Formula; Space group; Case; Functional; Remark; Result
Au₅Ag; -; slab model of the (10-10) surface, t_film ≈ 9 Å, surface ∥ parent {11-20}_hex; rev-vdW-DF2; -; workfunction 5.35 eV
hexagonal germanium oxide; -; palladium dopant on a germanium site (Pd(Ge)), on 1 of 9 sublattice sites; AM05; doubtful: it includes the strain energy of another functional's geometry; ΔE_sub 6.59 eV
(10-10)-oriented indium sulphide surface; R-3c; slab thickness = 7.6 Å; sX-LDA; doubtful: it includes the strain energy of another functional's geometry; specific surface energy 0.43 J/m²
LaRh₂PtB; P4/mmm; neutral boron monovacancy (V(B)), supercell size: 30 atoms; HSE; -; average DOS within approximately ±0.4 eV of the Fermi level 0.377 states/eV per atom
(110)-oriented RhPt₄Al₅ surface; P4/m; slab thickness = 9.5 Å; HSE; doubtful: it includes the strain energy of another functional's geometry; specific surface energy 1.77 J/m²
Ca₄GaP; P4/mmm; -; DFT-LDA; -; K_0 38 GPa
Ta6CN2; P-3m1; neutral Ta vacancy (site 2 of 3), 36-atom cell; GGA-PBEsol; -; average DOS within approximately ±0.4 eV of the Fermi level 0.410 states/eV per atom
Au₂SiO₃; Cc; -; GGA-PBEsol; -; volume per atom 14.1 Å³ per atom
Pb₇S₃SeTe₃; Cm; neutral lead monovacancy (V(Pb)) (site 6 of 7), supercell size: 42 atoms; HSE; -; "theoretical largest energy gap near the Fermi level 1.046 eV; theoretical energy separation between the highest filled and lowest empty states 0.000 eV"
Al₅InPAs₅; R3; -; HSE; -; volume per atom 23.3 Å³ per atom
VNCl₄; P-1; -; r²SCAN+D3(BJ); -; "theoretical largest energy gap near the Fermi level 1.463 eV; theoretical energy separation between the highest filled and lowest empty states 1.463 eV"
(110)-oriented Pd₂AuBi surface; Fm-3m; slab thickness = 4.6 Å; r²SCAN+SOC; -; specific surface energy 0.78 J/m²
cubic indium(III) nitride; -; bromine dopant on a nitrogen site (Br(N)), on 1 of 16 sublattice sites; optB88-vdW; -; theoretical energy separation between the highest filled and lowest empty states 0.000 eV
NbW; Amm2; (010) surface, 11.2 Å film; HSE; doubtful; average DOS within approximately ±0.2 eV of the Fermi level 0.751 states/eV per atom
wolframite-type iron(III) vanadate; -; neutral iron monovacancy (v(Fe)), relative to the pure elements, supercell of 24 atoms; r²SCAN+rVV10; "not the ground state; doubtful: it includes the strain energy of another functional's geometry"; formation energy E_f 6.40 eV
Ti₄InBiN₂; P-6m2; neutral nitrogen monovacancy (V(N)), relative to the pure elements, supercell of 32 atoms; HSE; doubtful: it includes the strain energy of another functional's geometry; formation energy E_f 4.39 eV
ordered Ta₀.₅Nb₀.₅Ru₂Co; P4/mmm; neutral antisite cobalt on the ruthenium sublattice (Co(Ru)), supercell size: 32 atoms; GGA-PBEsol; -; average DOS within approximately ±0.4 eV of the Fermi level 1.077 states/eV per atom
(100)-oriented Ca₂Ir₂Ga surface; Immm; slab thickness = 8.0 Å; GGA-PBEsol; -; specific surface energy 1.33 J/m²
PuRuB₄; Cmmm; -; HSE; not the ground state; magnetic moment 0.84 μB per atom
NiSnSb₂; P3m1; -; HSE; -; theoretical E_gap 0.00 eV
Sc₂AlSi₂; C2/m; gallium dopant on a silicon site (Ga(Si)), on 1 of 12 sublattice sites; PET-MAD-S 1.6 (machine-learned potential); -; ΔE_sub 0.31 eV
(110)-oriented Sc₂IrAl surface; P4/mmm; slab thickness = 11.6 Å; GGA-PBEsol; -; average DOS within approximately ±0.2 eV of the Fermi level 0.570 states/eV per atom
Pb2SnSTe2; P3m1; (11-20) surface, 6.6 Å film; GGA-PBEsol; -; valence band maximum below the vacuum level 4.47 eV
MgAu₂O₄; C2/c; -; DD-RSH-CAM; -; "theoretical largest energy gap near the Fermi level 3.845 eV; theoretical energy separation between the highest filled and lowest empty states 3.845 eV"
sodium tetrathiotantalate; I-42m; calcium dopant on a sodium site (Ca(Na)) (site 1 of 2), on 1 of 15 sublattice sites; DFT-LDA; -; "theoretical largest energy gap near the Fermi level 2.643 eV; theoretical energy separation between the highest filled and lowest empty states 0.000 eV"
ordered Ga₀.₂₅Al₀.₇₅As; P3m1; neutral antisite gallium on the arsenic sublattice (Ga(As)) (site 4 of 4), relative to the pure elements, supercell of 32 atoms; MACE-MPA-0 (machine-learned potential); -; formation energy E_f 1.99 eV
NaRhS2; P-3m1; (11-20) surface, 10.8 Å film; BEEF-vdW; -; electron affinity (EA) 4.64 eV
(010)-oriented Ni₃AgSn₂Sb surface; Cm; slab thickness = 10.3 Å; r²SCAN; -; average DOS within approximately ±0.2 eV of the Fermi level 0.603 states/eV per atom
Mg₃La₄Co₂; P2/m; neutral lanthanum monovacancy (V(La)) (15-fold site), supercell size: 36 atoms; MS-PBEl; -; average DOS within approximately ±0.4 eV of the Fermi level 0.870 states/eV per atom
YCo2BGe; -; (100) film, about 7 Å thick (on the ordered crystal's own axes), with Pt for the outermost Co; HSE12; -; theoretical E_gap 0.00 eV
Ti₄GeC₂P; P-6m2; neutral titanium monovacancy (V(Ti)) (site 2 of 2), relative to the pure elements, supercell of 32 atoms; HSE; doubtful: it includes the strain energy of another functional's geometry; formation energy E_f 5.35 eV
(110)-oriented Hf₂CrIn surface; P4/mmm; slab thickness = 11.5 Å; PET-OMat-S (machine-learned potential); -; specific surface energy 1.69 J/m²